Formula  Symmetry  Case  Functional  Remark  Result
MoCSi  I4mm  +1.6% biaxial strain in the (001) plane, other dimensions held  PET-OMat-S (machine-learned potential)  -  energy relative to the unstrained cell 10.80 meV/atom; mean in-plane stress, positive in tension 8.651 GPa
orthorhombic Al4PAs3  Pmm2  +3% biaxial strain in the (001) plane, other dimensions held  LAK  -  energy relative to the unstrained cell 21.43 meV/atom; mean in-plane stress, positive in tension 4.718 GPa
orthorhombic W2Se3Te  Imm2  -1.5% biaxial strain in the (010) plane  PBE+D3(BJ)  -  energy relative to the unstrained cell 6.459 meV/atom; mean in-plane stress, positive in tension -3.308 GPa
monoclinic PtNiGeSi  Pm  +2.4% biaxial strain in the (001) plane  PET-MAD-S 1.6 (machine-learned potential)  -  energy relative to the unstrained cell 10.89 meV/atom; mean in-plane stress, positive in tension 4.847 GPa
zincblende FeN  -  +2.4% biaxial strain in the (001) plane  PET-MAD-S 1.6 (machine-learned potential)  -  energy relative to the unstrained cell 10.72 meV/atom; mean in-plane stress, positive in tension 7.671 GPa
Fe2Co4PbSi  R-3m  +1% biaxial strain in the (0001) plane  PET-OMat-S (machine-learned potential)  -  energy relative to the unstrained cell 2.018 meV/atom; mean in-plane stress, positive in tension 2.542 GPa
layered hexagonal AlN  -  -1.5% biaxial strain in the (10-10) plane  rev-vdW-DF2  -  energy relative to the unstrained cell 4.347 meV/atom; mean in-plane stress, positive in tension -4.770 GPa
rhombohedral Sn3SiO8  R-3  +3% uniaxial strain along [11-20]  PBE  -  energy relative to the unstrained cell 7.851 meV/atom; uniaxial stress, positive in tension 8.061 GPa
rhombohedral Mn3Co3S8  R-3m  +2.4% biaxial strain in the (0001) plane, other dimensions held  MACE-MPA-0 (machine-learned potential)  -  energy relative to the unstrained cell 9.717 meV/atom; mean in-plane stress, positive in tension 3.923 GPa
alpha-Al2S3  P61  +2% biaxial strain in the (0001) plane, other dimensions held  PBE  -  energy relative to the unstrained cell 3.606 meV/atom; mean in-plane stress, positive in tension 1.245 GPa
tetragonal Si3C  P-4m2  +2.4% biaxial strain in the (001) plane  SevenNet-0 (machine-learned potential)  doubtful: it relaxed to a cell whose proportions differ from the given one's by over 8%  energy relative to the unstrained cell 6.665 meV/atom; mean in-plane stress, positive in tension 3.127 GPa
Ni2Cu3  I4/mmm  +2% uniaxial strain along [110]  PBEsol  -  energy relative to the unstrained cell 1.496 meV/atom; uniaxial stress, positive in tension 2.333 GPa
monoclinic ScGaAl2N4  Cm  +0.8% biaxial strain in the (010) plane  PBEsol  -  energy relative to the unstrained cell 1.516 meV/atom; mean in-plane stress, positive in tension 2.588 GPa
WMo  Cmme  -1.6% biaxial strain in the (001) plane  LDA  doubtful  energy relative to the unstrained cell 13.26 meV/atom
MgLu2S4 thiospinel  -  +2.4% biaxial strain in the (001) plane  PET-OMat-S (machine-learned potential)  -  energy relative to the unstrained cell 6.266 meV/atom; mean in-plane stress, positive in tension 1.766 GPa
beta′-MoO3  P21/c  +0.5% biaxial strain in the (001) plane  MACE-MPA-0 (machine-learned potential)  doubtful  energy relative to the unstrained cell 0.110 meV/atom; mean in-plane stress, positive in tension 0.257 GPa
monoclinic GeSi2O6  C2  -0.8% uniaxial strain along [001]  rigid-ion Morse (force field)  -  energy relative to the unstrained cell 0.209 meV/atom; uniaxial stress, positive in tension -0.604 GPa
tetragonal Pb2SSe  P4/mmm  +3% uniaxial strain along [001], other dimensions held  BLYP  -  energy relative to the unstrained cell 7.339 meV/atom; uniaxial stress, positive in tension 2.445 GPa
orthorhombic W2MoSi6  C222  +3% biaxial strain in the (001) plane, other dimensions held  CHGNet 0.3.0 (machine-learned potential)  -  energy relative to the unstrained cell 24.57 meV/atom; mean in-plane stress, positive in tension 8.813 GPa
orthorhombic InGa3As2Sb2  Amm2  +4.5% biaxial strain in the (010) plane  PET-OMat-S (machine-learned potential)  -  energy relative to the unstrained cell 33.52 meV/atom; mean in-plane stress, positive in tension 3.907 GPa
orthorhombic TaHf2NbGe4  Pmmm  +2.4% biaxial strain in the (001) plane, other dimensions held  PET-MAD-S 1.6 (machine-learned potential)  -  energy relative to the unstrained cell 17.95 meV/atom; mean in-plane stress, positive in tension 6.240 GPa
monoclinic Sr4RhSbO8  C2/m  +1.5% uniaxial strain along [010]  PBEsol  -  energy relative to the unstrained cell 2.169 meV/atom; uniaxial stress, positive in tension 3.213 GPa
orthorhombic LaYRu6Si4  Pmmm  -2% biaxial strain in the (010) plane  PET-OMat-S (machine-learned potential)  -  energy relative to the unstrained cell 11.65 meV/atom; mean in-plane stress, positive in tension -5.945 GPa
monoclinic GeSi5N8  Pm  +1% biaxial strain in the (010) plane, other dimensions held  PBEsol  -  energy relative to the unstrained cell 3.628 meV/atom; mean in-plane stress, positive in tension 5.529 GPa